First-principles data

| Formula | Case | Functional | Remark | Core-level Si 2p3/2 binding-energy shift (relative to Si bonded to H and 3 N in gaseous SiH(NMe2)3) [eV] |
|---|---|---|---|---|
| amorphous SiO<sub>2</sub> with 4.1 OH groups/nm² | Si atom (in C2H7NSi; bonded to H and N, and to 2 O of the surface) of the adsorbed product of the step O-H* + O-SiH(NMe2)2* → (O)2SiH(NMe2)* + HNMe2 (earlier: SiH(NMe2)3 binds at O-H and loses NMe2 as HNMe2), coverage 0.69 per nm² | PBEsol ΔSCF on r2SCAN+rVV10 geometries | not checked against measurements; one small patch, and a learned potential made the glass; the surface is metastable, as it has a lower form; the product may have lower forms | 1.53 |